{"compound": "dissociation of adsorbed Ti(NH)I3 into adsorbed Ti(NH)I2 and I on the N/Ti-terminated TiN(100) surface", "method": "harmonic transition-state theory on rev-vdW-DF2", "remark": "this method missed its lab check on barriers", "log₁₀ of the forward rate constant k_f (s⁻¹) at 200 °C": 7.8, "log₁₀ of the forward rate constant k_f (s⁻¹) at 300 °C": 8.7, "log₁₀ of the forward rate constant k_f (s⁻¹) at 400 °C": 9.3, "log10 of the reverse rate coefficient in s⁻¹ per surface site at 300 °C, for unit coverages of the reacting species": 11.0}
{"compound": "an adlayer of N(CH3)2 on Al/Co-terminated CoAl(110)", "system": "0.91 nm² cell", "method": "rev-vdW-DF2", "Φ(θ = 4.4 nm⁻²) [eV]": 3.30, "adsorbate Bader charge, averaged over the adlayer, at 4.4 adsorbates/nm² [e]": -0.71}
{"compound": "PH3 on clean β-Mo2N(001)", "system": "coverage 0.69 per nm², intact", "method": "r2SCAN+rVV10", "remark": "the surface is metastable, as it has a lower form; at best metastable, as a reacted form is lower in r2SCAN+rVV10", "adsorption-induced deformation energy of the surface [eV]": 0.10, "ΔE_def of the adsorbate [eV]": 0.03, "interaction energy (E_int) of the distorted fragments, adsorbate and surface [eV]": -1.42, "nonlocal dispersion contribution to the adsorption energy [eV]": -0.23, "change in zero-point energy upon adsorption [eV]": 0.08, "highest harmonic wavenumber of the adsorbate [cm⁻¹]": 2416}
{"compound": "surface reaction CHCCH(ads) + O(ads) → CHCC(ads) + OH(ads) on Mo(321)", "method": "optB88-vdW//rev-vdW-DF2", "remark": "not checked against measurements", "reaction energy for separately adsorbed reactants and products [eV]": 0.25}
{"compound": "amorphous In-Ga-Zn oxide (In:Ga:Zn = 3:1:2)", "system": "O atom (bonded to 3 In; 3.19 Å from the defect) at interstitial H (charge -1; as H on metal; nearest metals Ga at 1.7 Å, In at 1.9 Å, Zn at 2.2 Å, Ga at 3.0 Å and In at 3.4 Å)", "method": "HSE06 on r2SCAN geometries", "remark": "such values missed their lab check; a learned potential made the glass; the structure isn't a minimum in HSE06; usually not the lowest form at this charge", "¹⁷O quadrupolar coupling constant C_Q [MHz]": 5.99}
{"compound": "CH3NHCH2CH* → CH3NHCH2C* + H* on Ni(111)", "method": "harmonic transition-state theory on RPBE//rev-vdW-DF2", "log₁₀ of the forward rate constant k_f (s⁻¹) at 200 °C": 9.5, "log₁₀ of the forward rate constant k_f (s⁻¹) at 300 °C": 10.2, "log₁₀ of the forward rate constant k_f (s⁻¹) at 400 °C": 10.7, "log10 of the reverse rate coefficient in s⁻¹ per surface site at 300 °C, for unit coverages of the reacting species": 7.7}
{"compound": "free-standing slab model of the anatase (I41/amd) TiO2 (101) surface containing 2 cation layers", "system": "bare", "method": "r2SCAN+rVV10", "remark": "the same calculation in HSE06 missed its lab check; the k-mesh can miss a band edge", "bulk-referenced ionization potential (average of the two surfaces) [eV]": 7.53}
{"compound": "CH3NH2* → CH2NH2* + H* on Ir(111)", "method": "rev-vdW-DF2", "C-H bond length in the transition state (breaking bond) [Å]": 1.44, "modulus of the imaginary harmonic frequency of the transition structure on a rigid slab [cm⁻¹]": 819, "net QTAIM charge on the adsorbate in the transition state [e]": 0.22, "zero-point energy correction to the forward activation energy [eV]": -0.16}
{"compound": "low-density amorphous InGaZnO4 (5.53 g/cm³)", "system": "O atom (bonded to 3 In and 1 Ga; 3.34 Å from the defect) at an O vacancy (charge +2; the missing O was bonded to 3 In and 1 Ga; nearest metals Ga at 2.1 Å, In at 2.3 Å, In at 2.6 Å, In at 2.6 Å and Ga at 3.3 Å)", "method": "HSE06 on r2SCAN geometries", "remark": "such values missed their lab check; a learned potential made the glass; includes a lasting rearrangement of the glass", "¹⁷O quadrupolar coupling constant C_Q [MHz]": -2.26}
{"compound": "reaction of Si(OH)3(OS(O)2(OH)) with H2O in water to yield H2SO4 and Si(OH)4", "system": "undissociated molecules at 1 mol/L in pure water, no explicit solvent", "method": "PBE0-D3(BJ)/SMD//B3LYP-D4", "remark": "checked against only a few measurements", "reaction free energy at 25 °C [kJ mol⁻¹]": -14.3}
{"compound": "amorphous In-Ga-Zn oxide (In:Ga:Zn = 1:1:2)", "system": "In atom (with a share of the trapped electrons; neighbours O at 2.12, 2.20, 2.35, 2.39 and 2.44 Å; nearest metal In at 2.74 Å; 2.7 Å from the defect) at interstitial H (charge -1; as a hydroxyl; nearest metals Ga at 2.4 Å, In at 2.7 Å, In at 2.8 Å, Zn at 3.0 Å and In at 3.0 Å)", "method": "r2SCAN", "remark": "such values missed their lab check, which had only other elements; a learned potential made the glass; it may ionize in a larger cell; metals trap two of the electrons, and in HSE06 such forms are almost never as stable as charge +1; includes a lasting rearrangement of the glass", "¹¹⁵In quadrupole coupling C_Q (eQV_zz/h) [MHz]": -311, "η_Q": 0.68}
{"compound": "monoclinic ZrO2", "space_group": "P21/c", "system": "Si on Zr's site, charge +1, spin 1/2, about C1 symmetry, nucleus: O with 3 Zr at 2.07 to 2.18 Å and 1 O at 2.38 Å, 2.38 Å from the atom with the most spin", "method": "HSE06", "isotropic ¹⁷O hyperfine constant A_iso [MHz]": -33.7, "axial component of the ¹⁷O hyperfine tensor, (A∥ − A_iso)/2 [MHz]": -26.5, "C_Q(¹⁷O) [MHz]": -2.04, "quadrupolar asymmetry parameter η_Q": 0.47, "site spin magnetisation (Voronoi-cell integration) [electrons]": 0.157, "PAW-sphere s spin population of the atom [electrons]": 0.005}
{"compound": "methylated a-SiO2 representing SiOCH, with surface densities of 2.8 nm⁻² for Si-CH3 and 1.4 nm⁻² for OH", "system": "reaction O-H* + Ru(EtCp)(dmpd) → O-Ru(EtCp)* + Hdmpd (Ru(EtCp)(dmpd) = (2,4-dimethylpentadienyl)(ethylcyclopentadienyl)ruthenium), 1.45 nm² cell, gas at 10 Pa", "method": "transition-state theory on r2SCAN+rVV10", "remark": "not checked against measurements; one patch of a glass that a learned potential made; the slab may have a lower form", "Arrhenius activation energy of the gaseous product's desorption step, 250 °C [eV]": 1.75, "log₁₀ of the Arrhenius prefactor for desorption of the gaseous reaction product, in s⁻¹, at 250 °C": 19.7, "log10(k_des/s⁻¹) of the gaseous product at 250 °C": 2.9}
{"compound": "cubic C", "space_group": "Fd-3m", "system": "vanadium at a substitutional site", "method": "DD-RSH-CAM", "r_min(V–C), charge state q = +1 [Å]": 1.74, "off-center displacement of V (charge state +1) [Å]": 0.54, "r_min(V–C), charge state q = 0 [Å]": 1.78, "off-center displacement of V (charge state 0) [Å]": 0.06, "r_min(V–C), charge state q = -1 [Å]": 1.80, "off-center displacement of V (charge state -1) [Å]": 0.03}
{"compound": "tetragonal O4SiZr", "space_group": "I4_1/amd", "system": "W interstitial (W_i)", "method": "DD-RSH-CAM", "remark": "a lower state may be missing; the carriers may be the host's own; a charge may not be stable; this method missed its lab check", "lowest stable charge state [e]": -4}
{"compound": "indium arsenide (InAs)", "system": "N substitutional on As (N_As), neutral, 1e20 defects/cm³", "method": "HSE06 (partly with r2SCAN force constants) + T-matrix and Boltzmann transport", "remark": "the same calculation in r2SCAN missed its lab check", "mean defect scattering rate of 0.5 THz phonons [ns⁻¹]": 0.026, "mean defect scattering rate of 1 THz phonons [ns⁻¹]": 0.90, "mean defect scattering rate of 1.5 THz phonons [ns⁻¹]": 14, "mean defect scattering rate of 2 THz phonons [ns⁻¹]": 71}
{"compound": "amorphous Si3N4 with 4.3 NH2 and 4.3 NH per nm²", "system": "methoxo(methyl)bis(methylcyclopentadienyl)hafnium adsorbed on a full inhibitor layer of acetylacetone (enol) (bound by Hacac + NH2* → C5H7O2* + NH3; 3.4 per nm²), 1.16 nm² cell, gas at 10 Pa", "method": "transition-state theory on optB88-vdW//r2SCAN+rVV10", "remark": "not checked against measurements; one patch of a glass that a learned potential made; the slab has a lower form; with estimated vibrations", "log10 θ_eq of the intact molecule at 250 °C, neglecting reactions": -6.0}
{"compound": "amorphous Ta2O5 film surface with an areal OH density of 4.7/nm²", "system": "MoO2Cl2 adsorbed on a full inhibitor layer of acetic acid (bound by AcOH + OH* → C2H3O2* + H2O; 3.9 per nm²), less one molecule per cell,, 1.27 nm² cell", "method": "transition-state theory on optB88-vdW//r2SCAN+rVV10", "remark": "not checked against measurements; one patch of a glass that a learned potential made; the slab has a lower form; with estimated vibrations", "molecular desorption activation energy from the local Arrhenius slope at 400 °C [eV]": 1.74, "log10 of the molecular desorption rate constant in s⁻¹ at 250 °C": 2.1, "log10 of the molecular desorption rate constant in s⁻¹ at 400 °C": 5.8, "log10 of the molecular desorption rate constant in s⁻¹ at 550 °C": 8.2}
{"compound": "amorphous 10:1:1 indium-gallium-zinc oxide", "system": "O atom (bonded to 3 In; 3.95 Å from the defect) at interstitial H (charge -1; as a hydroxyl; nearest metals Zn at 2.3 Å, Ga at 2.4 Å, In at 2.6 Å, In at 2.6 Å and In at 2.9 Å)", "method": "HSE06 on r2SCAN geometries", "remark": "such values missed their lab check; a learned potential made the glass; it may ionize in a larger cell; metals trap two of the electrons, and in HSE06 such forms are almost never as stable as charge +1; includes a lasting rearrangement of the glass", "¹⁷O quadrupolar coupling constant C_Q [MHz]": 5.45}
{"compound": "Al,Gd-codoped t-Hf0.5Zr0.5O2 (P42/nmc) with 6.25% Al and 6.25% Gd on the cation sublattice and 3.12% of O sites vacant for charge compensation", "system": "stress-free, one quasi-random Hf14Zr14Al2Gd2O62 cell", "method": "r2SCAN+rVV10", "remark": "not checked against measurements; the tetragonal cell is distorted, and is tetragonal only on average", "polycrystalline bulk modulus in the Hill approximation [GPa]": 211, "VRH shear modulus [GPa]": 83}
{"compound": "w-ZnS with a 180° domain wall on (11-20)", "system": "the armchair inversion boundary, at +2% biaxial strain across the polar axis", "method": "r2SCAN+rVV10", "mean Zn bond length in the bulk-like region of a domain [Å]": 2.348, "l_av(Zn), domain wall [Å]": 2.348, "mean zinc bond length at the transition state of the moving domain wall [Å]": 2.340}
{"compound": "the gas-phase reaction Al(vinyl)3 → AlH(vinyl)2 + C2H2", "method": "PBE0-D3(BJ)", "remark": "not checked against measurements", "reaction enthalpy ΔH_r at T = 298 K [kJ mol⁻¹]": 201.1, "ΔS(298 K, 1 bar) for the reaction [J/(mol K)]": 143}
{"compound": "isolated slab with 3 metal-atom layers built from bulk P21/c HfO2 in the (-111) orientation", "system": "with 4 H2O taken up on each face per 44 Å² cell", "method": "PBEsol on r2SCAN+rVV10 geometries", "remark": "not checked against measurements", "excess energy over the bulk monoclinic (P21/c) polymorph and free H2O molecules at 0 K [meV per cation]": -234.7}
{"compound": "reaction Cu(hfac)(vtms)* → Cu(vtms)* + hfac* on Al-terminated θ-CuAl2(001)", "system": "hfac: hexafluoroacetylacetonate, vtms: vinyltrimethylsilane, SiC5H12", "method": "optB88-vdW//rev-vdW-DF2", "remark": "this method puts whole depositions too far uphill; the surface itself rearranges", "reaction energy for separately adsorbed reactants and products [eV]": -1.06}